Computed values

amorphous Si3N4 with 4.3 NH2 and 4.3 NH per nm², C atom (bonded to 2 H, N and C) of intact adsorbed BuNH2, coverage 0.86 per nm² by r²SCAN ΔSCF on r²SCAN+rVV10 geometries (remark: its lab check passed, but had no case like this; one small patch, and a learned potential made the glass; the surface is metastable, as it has a lower form; a bond of the surface opens) => C 1s binding energy (referenced to the vacuum level of the adsorbate-free surface, calibrated to one measured line) 291.03 eV
the reaction CH3I* → CH3* + I* on Co/Si-terminated CoSi(100) by rev-vdW-DF2 (remark: not checked against measurements) => reaction energy at infinite separation of the adsorbed species -1.04 eV
Si(OH)3-SiH3 + HF2⁻ + NH4⁺ (aqueous Si–Si cleavage, Si cluster model), 3 extra explicit H2O, [preassociated etchant] = 1 M, associative mechanism by ωB97M-V/SMD//B3LYP-D4 (remark: this method missed its lab check) => ΔG(separated reactants → reactant complex) at 25 °C 12.3 kJ mol⁻¹, Gibbs energy of activation Δ‡G for TS1 measured from the isolated reactants (formation of the Si-F bond, 25 °C) 42.4 kJ mol⁻¹, ΔG(INT1, adduct) at 25 °C relative to separated reactants 30.2 kJ mol⁻¹, Gibbs free energy ΔG at 25 °C of the second transition state, in which the Si–Si bond breaks, referenced to infinitely separated reactants 61.2 kJ mol⁻¹, ΔG(separated reactants → Int2) at 25 °C, with the bond cleaved and a new substituent on the central atom 43.1 kJ mol⁻¹, free energy of the third transition state (Si–F bond forming, hydrogen transfer) with respect to the isolated reactants at 25 °C 73.9 kJ mol⁻¹
the reaction Ti(N(CH3)2)2(Cp)* → Ti(N(CH3)2)2* + (Cp)* on Si-terminated C54-TiSi2(111) by RPBE//rev-vdW-DF2 (remark: the barrier may be too low, as DFT didn't follow the whole path; DFT didn't follow the whole path) => activation barrier relative to the adsorbed reactant 1.11 eV
N on O's site in amorphous InGaZnO4, at an O site originally bonded to In at 2.06 Å, Zn at 2.16 Å, In at 2.21 Å, In at 2.24 Å by r2SCAN (remark: a learned potential made the glass; not checked against measurements, and a related check on crystals missed; a single hole may be bound too weakly; one site in one model; includes a lasting rearrangement of the glass; the holes would rather be in the valence band) => U_eff 0.74 eV
cubic TaN(100) + 2.6 F/nm² (adsorbed on the bare surface), 0.77 nm² surface cell by r²SCAN+rVV10 (remark: from a provisional projection; the starting surface has a lower form) => F-Ta ICOHP (avg.), added F attached to 1 Ta -6.43 eV, average F–Ta ICOBI of added F atoms coordinated to 1 Ta 0.71
Hf0.5Zr0.5O2/SiO2/Si(001), Si atom (bonded to 4 O at 1.60 to 1.65 Å; 2.5 Å into the amorphous SiO2 from the Si/SiO2 interface at the channel's lower face) in a stack by r²SCAN ΔSCF on HSE06 geometries (remark: atoms' shifts narrowly missed their lab check; one small model of the interface; the frozen core made Si's shifts 12% too large in test molecules; includes this model's interface dipole) => EB − ⟨EB⟩ for Si 2p (average taken inside the Si layer) 3.26 eV
pseudomorphic Nb/Ag(111) by PBEsol (remark: the same calculation in r2SCAN+rVV10 missed its lab check on wetting) => film growth energy per atom for ML 1 with unstrained bulk metal as the reference (negative sign = wetting) 1.12 eV, layer-resolved formation energy per atom, ML 2, relative to unstrained bulk metal -0.06 eV, layer-resolved formation energy per atom, ML 3, relative to unstrained bulk metal 0.14 eV, formation energy of the first monolayer per unit area, from the bulk metal and the bare substrate 2.51 J m-2, first-monolayer subsurface energy relative to the surface overlayer, per atom (negative if burial is favoured) -0.54 eV
amorphous Si-O-C network in which 9% of the atoms are C and none are H (model stoichiometry Si42C10O64), reaction Si-C + H2 → Si-H + H-C of one molecule with one Si-C bond, attack at Si with 2 O and 2 C nearest neighbors, breaking a typical 1.89 Å bond to C, which has 4 Si neighbors and bond angles of 84°, 103° and 112° with that bond by r²SCAN+rVV10 (remark: not checked against measurements; the glass is a bond-switching model) => energy of the pre-reaction complex relative to the gas-phase molecule and the bare glass 0.23 eV
O_i defect in amorphous In-Ga-Zn oxide, cation ratio In:Ga:Zn = 1:1:2, at a site where it rests at charge 0 as a peroxide ion, with O bonded to Zn at 1.98 Å, In at 2.30 Å, In at 2.33 Å, and O bonded to Zn at 2.05 Å, Zn at 2.30 Å, Fermi level at the conduction band minimum, against ½O2 by r2SCAN (remark: a learned potential made the glass; not checked against measurements, and a related check on crystals missed; one site in one model; the holes would rather be in the valence band) => E^f (q = 0) 0.77 eV
unsupported 6-cation-layer HfO2 (110) slab cleaved from the tetragonal P42/nmc phase, orientation referred to a 3.6 Å × 3.6 Å × 5.2 Å cell, 1×2 periodic cell, uncovered faces, symmetry kept fixed by r²SCAN+rVV10 (remark: not checked against measurements; keeps its phase only while its symmetry is held; the k-mesh can miss a band edge) => bulk-referenced electron affinity (average of the two surfaces) 3.40 eV
acid dissociation [Cd(NH2OH)(H2O)5]²⁺ ⇌ [Cd(NH2OH)(OH)(H2O)4]⁺ + H⁺ in water, ligand, in any protonation state: hydroxylamine by ωB97M-V/SMD//B3LYP-D4 with no outer waters and a literature proton hydration energy (remark: this method missed its lab check; the method's mean absolute error on like measurements is 4.1 log units) => pKa (25 °C) 6.4, standard molar Gibbs energy of reaction at 25 °C 36.4 kJ mol⁻¹
SiH4 on pristine rutile-type GeO2(110), adsorbed as the whole molecule, 0.93 per square nanometre by ωB97M-V//r²SCAN+rVV10 (remark: not checked against measurements; depends on the slab's thickness; at best metastable, as a reacted form is lower in r2SCAN+rVV10) => binding energy to the surface (negative if bound) -0.54 eV
amorphous In-Ga-Zn-O (In:Ga:Zn = 3:2:1), In atom (bonded to 5 O; 3.58 Å from the defect) at an O vacancy holding two H (charge 0; as two H on metals; the missing O was bonded to 2 In, 1 Ga and 1 Zn; nearest metals Zn at 1.9 Å, Ga at 2.1 Å, In at 2.5 Å, In at 3.1 Å and In at 3.6 Å) by HSE06 on r²SCAN geometries (remark: such values missed their lab check, which had only other elements; a learned potential made the glass) => ¹¹⁵In quadrupolar coupling constant C_Q 200 MHz
clean ruthenium (0001) surface, reaction Ru(cymene)(chd) → C16H21Ru* + H* (by C-H scission; Ru(cymene)(chd) = (1,3-cyclohexadiene)(p-cymene)ruthenium) at a full inhibitor layer of bis(dimethylamino)dimethylsilane (bound by SiMe2(NMe2)2 → SiC6H17N2* + ½ H2; 1.9 per nm²), 1.57 nm² supercell by r²SCAN+rVV10 (remark: an unconfirmed saddle; the inhibitors move aside, over an unknown barrier) => d(C–H) of the reacting pair at the TS 1.63 angstrom, d(H–Ru) of the reacting pair at the TS 2.15 angstrom, d(C–Ru) of the reacting pair at the TS 3.73 angstrom
bare Si(100), with buckled dimers (p(2×2)) versus methylated amorphous SiO2 (a model of SiOCH), with 2.8 Si-CH3 and 1.4 OH per nm², initial uptake of SnCl4 with no inhibitor, precursor at 10 Pa by transition-state theory on rev-vdW-DF2//r²SCAN+rVV10 (no better than guessing on published processes) (remark: this method missed its lab check on sticking probabilities; first steps on ideal surfaces, not a film's selectivity; one patch of a glass that a learned potential made; the slab may have a lower form; this approach missed its lab check on selectivity; uptake on bare Si may be too high) => log10 uptake rate ratio (bare Si to SiOCH) at 250 °C 6.8, log10 uptake rate ratio (bare Si to SiOCH) at 400 °C 6.2, log10 uptake rate ratio (bare Si to SiOCH) at 550 °C 5.8